Compound & Theory & Remark & Result \\
\hline
cubic Cu$_3$Au(100)/hexagonal SrCuAs(10$\bar{1}$0) junction & r²SCAN+rVV10 & this method failed a lab check: work of separation & work of separation 1.94 J m⁻² \\
hexagonal TaB$_2$(10$\bar{1}$1)/hexagonal Li$_3$P(10$\bar{1}$0) junction & r²SCAN+rVV10 & this method failed a lab check: work of separation & work of separation 1.22 J m⁻² \\
SrSn0.25Ti0.75O3/NaTaO3 on SrTiO3(001) & a dielectric-dependent hybrid + spin-orbit coupling & this method failed a lab check: barrier for electrons & CBO (NaTaO$_3$ relative to SrSn$_{0.25}$Ti$_{0.75}$O$_3$) 0.256 eV \\
monolayer h-BN on Al(111) & r²SCAN+rVV10 with HSE06 band edges & - & n-SBH 2.723 eV; p-SBH 2.898 eV \\